According to r2SCAN, monoclinic Mg2In4Se3S5 in Cm has an ε_elec from r2SCAN of 6.79.
According to r2SCAN, LiAl3GeSb2 in P3m1 has an ε_elec from r2SCAN of 11.51.